DFT results

Within PBEsol+D3, 6H-SiC (P63mc) (started as P63mc) (remark: doubtful: it includes the strain energy of another functional's geometry) is found to have an energy difference ΔE with respect to the P3m1 phase of -0.32 meV per atom.